Task: estimate the GGA-PBEsol result for Ge₃Si₃N₈ (space group #146) (+2% biaxial strain in the (10-10) plane) (remark: doubtful).
Answer: harmonic mean of the directional hole effective masses 1.248 m₀ and total energy per atom referenced to zero strain 11.27 meV atom⁻¹

Task: estimate the PBEsol+D3(BJ) result for AsAlO₃ (space group #160) (at 1.5 GPa).
Answer: harmonic mean of the directional hole effective masses 1.335 m₀

Q: What does mBJ give for Ga₃AlIn₂N₆ (space group #157) (+3% uniaxial strain along [1-100])?
A: The harmonic mean of the directional hole effective masses is 0.587 m₀.

Q: What does GGA-PBE give for CdZnTe₂ (space group #160) (+2% uniaxial strain along [11-20])?
A: The harmonic mean of the directional hole effective masses is 0.154 m₀, the total energy per atom referenced to zero strain is 1.630 meV atom⁻¹ and the uniaxial stress (+ tensile, − compressive) is 0.855 GPa.